PBEsol gives Sr2ZrSnO6 (P21/c, #14) (remark: doubtful) a hole effective mass m_h* harmonically averaged over directions of 2.432 mₑ.

SCAN+rVV10 predicts that SrPbSSe (R3m, #160) has a hole effective mass m_h* harmonically averaged over directions of 0.372 mₑ.

HSE06 predicts that RbTlCu4Cl4I2 (Pm, #6) (remark: doubtful: two programs disagree under PBEsol) has a hole effective mass m_h* harmonically averaged over directions of 5.041 mₑ.

LAK gives CsSrH3 (Pm-3m, #221) a hole effective mass m_h* harmonically averaged over directions of 0.945 mₑ.

MS0 predicts that Cs3Rb2AuSbP (R3m, #160) has a hole effective mass m_h* harmonically averaged over directions of 1.116 mₑ.

vdW-DF-C09 gives C2H8N4O3 (P21/c, #14) (under 2 GPa) (remark: doubtful) a hole effective mass m_h* harmonically averaged over directions of 3.140 mₑ.

PBEsol gives Ag4TeO4S (P213, #198) (under 20 GPa) a hole effective mass m_h* harmonically averaged over directions of 2.087 mₑ.

GFN1-xTB (tight binding) predicts that rhombohedral BN has a hole effective mass m_h* harmonically averaged over directions of 1.288 mₑ.

rev-vdW-DF2 predicts that SiSe2 (Ibam, #72) (-1.5% uniaxial deformation along [100]) (remark: doubtful: it relaxed to a cell whose proportions differ from the given one's by over 8%) has a hole effective mass m_h* harmonically averaged over directions of 1.202 mₑ, an energy relative to the unstrained structure of 0.167 meV/atom and a uniaxial normal stress (compression negative) of -0.102 GPa.

AK13 predicts that Y3ScO6 (R3, #146) (remark: doubtful) has a hole effective mass m_h* harmonically averaged over directions of 2.811 mₑ.

LDA predicts that MgPb3S4 (C2/m, #12) has a hole effective mass m_h* harmonically averaged over directions of 0.224 mₑ.

PBEsol predicts that Hf2ZrSnO8 (I-42m) has a hole effective mass m_h* harmonically averaged over directions of 1.456 mₑ.

PBEsol gives Sc2Al3BN6 (R3, #146) (under biaxial strain of +3% in the (0001) plane) a hole effective mass m_h* harmonically averaged over directions of 0.772 mₑ, an energy relative to the unstrained structure of 15.57 meV/atom and an average in-plane stress (σ_xx + σ_yy)/2 (tensile > 0) of 7.490 GPa.

PBEsol gives Ga4AlP2As3 (Imm2) (-1.2% biaxial strain in the (010) plane) a hole effective mass m_h* harmonically averaged over directions of 0.174 mₑ, a median energy of optical transitions of 4.206 eV, an energy relative to the unstrained structure of 3.411 meV/atom and an average in-plane stress (σ_xx + σ_yy)/2 (tensile > 0) of -2.008 GPa.

r2SCAN predicts that Mg4Nb2S9 (P63/m) has a hole effective mass m_h* harmonically averaged over directions of 0.622 mₑ.

r²SCAN+rVV10 gives PtSe5SF2 (P1) (on the lattice of NiSe5SF2) a hole effective mass m_h* harmonically averaged over directions of 0.806 mₑ.

PBEsol predicts that Mn2RuC6N6 (P-31m, #162) (remark: doubtful) has a hole effective mass m_h* harmonically averaged over directions of 1.140 mₑ.

PBEsol+D3 predicts that CO2 phase III (under 6 GPa) has a hole effective mass m_h* harmonically averaged over directions of 1.984 mₑ.

LDA gives BaSBr (C2/m, #12) (remark: doubtful) a hole effective mass m_h* harmonically averaged over directions of 0.983 mₑ.

PBEsol gives KHSe (Cc, #9) (remark: doubtful) a hole effective mass m_h* harmonically averaged over directions of 2.508 mₑ.

r2SCAN gives Hf2Mo2TiO10 (R3m, #160) a hole effective mass m_h* harmonically averaged over directions of 1.692 mₑ.

rVV10 gives C3H9ISn (P21/m, #11) (remark: doubtful) a hole effective mass m_h* harmonically averaged over directions of 2.936 mₑ.

LDA gives LaFCl2 (R3m, #160) (uniaxial ε_[1-100] = +1.5%, ε_⊥ = 0) a hole effective mass m_h* harmonically averaged over directions of 1.271 mₑ.

LDA gives C5H5FBrN (P21/m, #11) (under 1.5 GPa) (remark: doubtful) a hole effective mass m_h* harmonically averaged over directions of 2.141 mₑ.